When a neutral Au vacancy in Au2Ag5Al (Pbam) (32-atom cell) is calculated with DFT-r2SCAN, the near-Fermi-level density of states (DOS, window half-width ≈ 0.4 eV) is 0.274 states/eV per atom.
We ran r²SCAN+SOC on a Hg dopant on a Ga site in Mg5GaSn (No. 123) (1 in 8) (remark: doubtful) and found that its near-Fermi-level density of states (DOS, window half-width ≈ 0.4 eV) is 0.250 states/eV per atom.
We ran DFT (LDA) on Zr4H3F (No. 121) and found that its near-Fermi-level density of states (DOS, window half-width ≈ 0.4 eV) is 0.530 states/eV per atom.
When a neutral Zr antisite on the Hf site in HfZrGe2As2 (No. 99) (24-atom cell) is calculated with DFT-PBEsol, the near-Fermi-level density of states (DOS, window half-width ≈ 0.4 eV) is 0.330 states/eV per atom.
When an Al dopant on a B site (9-fold site) in Ba2Pd5B4 (No. 12) (1 in 12) is calculated with DFT-HSE06, the near-Fermi-level density of states (DOS, window half-width ≈ 0.4 eV) is 0.240 states/eV per atom.
When Ag2In (No. 189) is calculated with r²SCAN+SOC (remark: doubtful: the k-mesh, or the interpolation on it, may be too coarse), the near-Fermi-level density of states (DOS, window half-width ≈ 0.4 eV) is 0.285 states/eV per atom.
When a neutral Ir vacancy (6-fold site) in Ir3Ni5Si8 (No. 8) (32-atom cell) is calculated with TM, the near-Fermi-level density of states (DOS, window half-width ≈ 0.4 eV) is 0.250 states/eV per atom.
We ran DFT-r2SCAN on a Ge dopant on a C site (site 1 of 2) in Ta4InC3 (No. 194) (16.7% Ge) and found that its near-Fermi-level density of states (DOS, window half-width ≈ 0.4 eV) is 0.399 states/eV per atom.
When a neutral Sb-on-In antisite in InAu2Sb (P-6m2) (32-atom cell) is calculated with DFT-PBEsol, the near-Fermi-level density of states (DOS, window half-width ≈ 0.4 eV) is 0.400 states/eV per atom.
When Ca2Cu4PtGe3 (P-4m2) is calculated with DFT-HSE06, the near-Fermi-level density of states (DOS, window half-width ≈ 0.4 eV) is 0.302 states/eV per atom.
When Pt3Li (No. 166) is calculated with DFT-r2SCAN, the near-Fermi-level density of states (DOS, window half-width ≈ 0.4 eV) is 0.554 states/eV per atom.
When a neutral Hf vacancy (next to 3 S and 3 Se) in Hf3Ta2S5Se5 (No. 156) (45-atom cell) is calculated with r²SCAN+D3(BJ), the near-Fermi-level density of states (DOS, window half-width ≈ 0.4 eV) is 0.347 states/eV per atom.
We ran r²SCAN+rVV10 on a Ta dopant on a Ca site in Ca2Pd2Si (No. 43) (1 in 12) and found that its near-Fermi-level density of states (DOS, window half-width ≈ 0.4 eV) is 0.472 states/eV per atom.
When MnFe2Pt2Ni5 (No. 12) is calculated with DFT-HSE06, the near-Fermi-level density of states (DOS, window half-width ≈ 0.4 eV) is 0.271 states/eV per atom, the spin polarisation near the Fermi level is -30.50 % and the maximum local spin moment is 3.871 Bohr magnetons.
We ran r²SCAN+D3(BJ)-ATM+SOC on a Nb dopant on a Zr site (site 1 of 2) in HfZrSe2Te2 (No. 156) (1 in 6) and found that its near-Fermi-level density of states (DOS, window half-width ≈ 0.4 eV) is 0.311 states/eV per atom.
We ran DFT-r2SCAN on a neutral Cr antisite on the Al site (next to 8 Al, 2 Cr and 2 Ti) in TiCrAl6 (No. 123) (32-atom cell) and found that its near-Fermi-level density of states (DOS, window half-width ≈ 0.4 eV) is 0.433 states/eV per atom, its spin polarisation near the Fermi level is -13.61 %, its net magnetic moment of the simulation cell (spin only) is 11.32 Bohr magnetons and its maximum local spin moment is 2.854 Bohr magnetons.
When a S dopant on a Se site in YBiSe (No. 129) (25% S) is calculated with DFT-r2SCAN (remark: doubtful: the k-mesh, or the interpolation on it, may be too coarse), the near-Fermi-level density of states (DOS, window half-width ≈ 0.4 eV) is 0.194 states/eV per atom.
We ran DFT-HSE06 on a Pt dopant on an Au site (10-fold site) in Au2Cu2Sn (No. 107) (1 in 10) and found that its near-Fermi-level density of states (DOS, window half-width ≈ 0.4 eV) is 0.253 states/eV per atom.
When Sc5SnTe5 (No. 12) is calculated with DFT-r2SCAN, the near-Fermi-level density of states (DOS, window half-width ≈ 0.4 eV) is 0.305 states/eV per atom.
We ran DFT-HSE06 on Zn substituting for Al (site 3 of 4) in Ti2TaAl9 (P-1) (1 in 18) and found that its near-Fermi-level density of states (DOS, window half-width ≈ 0.4 eV) is 0.294 states/eV per atom.
When a Mn dopant on a Ta site (site 1 of 2) in 6R-TaS2 (1 in 8) is calculated with DFT-PBEsol, the near-Fermi-level density of states (DOS, window half-width ≈ 0.4 eV) is 0.542 states/eV per atom and the maximum local spin moment is 3.502 Bohr magnetons.
When LiRaAgAs2 (F222) is calculated with DFT-HSE06, the near-Fermi-level density of states (DOS, window half-width ≈ 0.4 eV) is 0.087 states/eV per atom.
When TiAl3 (P63/mmc) is calculated with MGGAC, the near-Fermi-level density of states (DOS, window half-width ≈ 0.4 eV) is 0.480 states/eV per atom.
We ran r²SCAN-L on a neutral Si antisite on the Co site in LaIrCoSi2 (No. 119) (25-atom cell) and found that its near-Fermi-level density of states (DOS, window half-width ≈ 0.4 eV) is 0.536 states/eV per atom.
When ZrMnZn3Cu (No. 160) is calculated with DFT (LDA), the near-Fermi-level density of states (DOS, window half-width ≈ 0.4 eV) is 0.655 states/eV per atom, the spin polarisation near the Fermi level is -73.62 %, the modulus of rigidity (Hill average) is 74.30 GPa, the polycrystalline Young's modulus (Hill) is 191.0 GPa, the max. Γ phonon freq. (computed cell) is 351.2 cm⁻¹ and the maximum local spin moment is 2.492 Bohr magnetons.
When Na8Cu5O10 (No. 8) is calculated with DFT-HSE06, the near-Fermi-level density of states (DOS, window half-width ≈ 0.4 eV) is 0.002 states/eV per atom and the maximum local spin moment is 0.693 Bohr magnetons.
When a K dopant on a Sr site in Sr2Ag3AlSn4 (No. 21) (1 in 6) is calculated with SOGGA, the near-Fermi-level density of states (DOS, window half-width ≈ 0.4 eV) is 0.284 states/eV per atom.
When a Cr dopant on a Nb site (site 2 of 2) in alpha-Nb2C (No. 62) (1 in 16) is calculated with r²SCAN-L, the near-Fermi-level density of states (DOS, window half-width ≈ 0.4 eV) is 0.440 states/eV per atom.
We ran DFT-PBEsol on ZrNbMoIr (F-43m) and found that its near-Fermi-level density of states (DOS, window half-width ≈ 0.4 eV) is 0.492 states/eV per atom, its modulus of rigidity (Hill average) is 99.10 GPa, its polycrystalline Young's modulus (Hill) is 259.4 GPa, its elastic stiffness constant C11 is 398.5 GPa, its elastic stiffness constant C12 is 139.5 GPa and its elastic stiffness constant C44 is 82.77 GPa.
When Mg3Sc2Co2 (No. 10) is calculated with DFT-HSE06, the near-Fermi-level density of states (DOS, window half-width ≈ 0.4 eV) is 0.358 states/eV per atom.
When a neutral In vacancy (12-fold site) in BaPt4In6 (No. 187) (33-atom cell) is calculated with DFT-PBEsol, the near-Fermi-level density of states (DOS, window half-width ≈ 0.4 eV) is 0.396 states/eV per atom.
When a neutral H interstitial in La7Ir3 (P63mc) (40-atom cell) is calculated with DFT-PBEsol, the near-Fermi-level density of states (DOS, window half-width ≈ 0.4 eV) is 1.000 states/eV per atom.